Simulation summary

Formula  Space group  System  Method  Remark  Result
Mg adatom on free-standing graphene with a 21.8° tilt grain boundary of pentagon-heptagon pairs  -  -  r2SCAN+rVV10  not checked against measurements; assumes that the spin changes freely  out-of-plane migration barrier through the layer from the landing site 6.26 eV
gaseous Mo(PF3)5  -  name: pentakis(trifluorophosphine)molybdenum  B2GP-PLYP-D3(BJ)//ωB97X-D3(BJ)  not checked against measurements  first vertical ionization energy 9.36 eV; adiabatic ionization energy 8.64 eV; vertical EA 2.31 eV; adiabatic electron affinity Eea 2.74 eV; negative-ion vertical detachment energy 3.30 eV
AlN(0001) with every outermost Al atom capped by NH2 or NH3 in a 3:1 ratio, after MoF6 reacts at N-H* to give N-MoF5* and HF  -  reaction MoF5* + H2 → MoHF4* + HF, lateral cell area 1.00 nm², under 10 Pa of gas  transition-state theory on ωB97M-V//r2SCAN+rVV10  not checked against measurements; a lower path may exist; the adsorbed by-product has given its proton to another atom; the polar slab has an unscreened field; the precursor's own reaction is doubtful; the reference surface relaxed to a lower form  log10(r_net / s⁻¹) per site at 150 °C, competing reactions neglected -16.2; log10(r_net / s⁻¹) per site at 250 °C, competing reactions neglected -12.8; log10(r_net / s⁻¹) per site at 350 °C, competing reactions neglected -10.5; log10(r_net / s⁻¹) per site at 450 °C, competing reactions neglected -8.9
gaseous RuF2⁺  -  quartet, cation of: ruthenium difluoride  ωB97X-D3(BJ)  -  distance between the central Ru atom and a coordinating F atom 1.790 Å; ∠F–Ru–F 180 °
CH3F* on the Mo/N-terminated β-Mo2N(001) surface  -  -  RPBE//rev-vdW-DF2  the same calculation in rev-vdW-DF2 missed its lab check  adsorption energy (negative values indicate binding) 0.03 eV; E_f [CH4(g)/HF(g)/H2(g) reference] 1.24 eV
gas-phase reaction MgCp(OSiMe3) → MgCp + OSiMe3  -  -  PBE0-D3(BJ)  not checked against measurements  enthalpy of bond dissociation at 298 K 458.5 kJ/mol; reaction entropy ΔSr (298 K, 1 bar) 177 J/(mol K)
amorphous In-Zn-O with In:Zn = 1:3  -  In atom (bonded to 5 O; to 6 O without the defect; 2.40 Å from the defect) at an O vacancy (charge 0; the missing O was bonded to 2 In and 2 Zn; nearest metals Zn at 1.5 Å, In at 1.9 Å, In at 2.4 Å, Zn at 2.6 Å and Zn at 3.0 Å)  r²SCAN  such values missed their lab check, which had only other elements; a learned potential made the glass; it may ionize in a larger cell; includes a lasting rearrangement of the glass  ¹¹⁵In quadrupole coupling C_Q (eQV_zz/h) -142 MHz; η (EFG) 0.73
decomposition of adsorbed CH3CH2CH2 to adsorbed CH3CHCH2 and adsorbed H on the nitrogen-terminated (10-11) face of ε-TaN  -  -  RPBE//rev-vdW-DF2  not checked against measurements  reaction energy at infinite separation of the adsorbed species -0.52 eV
isolated system of one neutral hydrogen atom and one neutral mercury atom  -  lowest electronic state found, relative to the separated-atom limit  scalar-relativistic Hartree-Fock  not checked against measurements  energy relative to the separated atoms at R = 0.07 Å 8613.2 eV; energy relative to the separated atoms at R = 0.1 Å 4899.4 eV; energy relative to the separated atoms at R = 0.125 Å 3343.6 eV; energy relative to the separated atoms at R = 0.15 Å 2383.3 eV; energy relative to the separated atoms at R = 0.2 Å 1323.6 eV; energy relative to the separated atoms at R = 0.25 Å 813.2 eV
AlCl3 on the TiN(111) surface passivated by a complete layer of NH where the next N layer would be  -  molecular adsorption, coverage 1.08 nm⁻²  r2SCAN+rVV10  not checked against measurements; an idealized termination; a bond of the surface opens  adsorption energy referenced to half a gas-phase Al2Cl6 molecule -1.65 eV
tungsten disilicide (WSi2)  I4/mmm  C11b phase, tensile loading in the [001] direction at a fixed hydrostatic pressure of −2 GPa, remaining stresses relaxed, stress and strain measured from the hydrostatically loaded crystal  r²SCAN  past the first instability in r2SCAN  lowest phonon frequency at 10% tensile strain (small-supercell wavevectors, translational modes excluded, negative if imaginary) -1.19 THz; lowest phonon frequency at 12.5% tensile strain (small-supercell wavevectors, translational modes excluded, negative if imaginary) -2.57 THz
reaction Al(C2H5)2(Cp)* → Al(C2H5)2* + (Cp)* on Al-terminated Al3Ta(110)  -  -  r2SCAN+rVV10//rev-vdW-DF2  the same calculation in rev-vdW-DF2 missed its lab check  energy barrier for the surface reaction from the adsorbed initial state 0.20 eV; transition-state energy referenced to the vapour-phase reactant -0.67 eV